Computed values

r2SCAN meta-GGA predicts that RhSn [P6/mmm] has a mass density of 9.48 g/cm3, a signed distance to the hull of all other phases (positive above) of 18 meV/atom, a crystal binding energy relative to isolated atoms of 4.82 eV/atom and a total density of states (TDOS) at EF of 0.27 per eV per atom.
optB86b-vdW gives BiBrF2 [C2/m] a mass density of 6.15 g/cm3.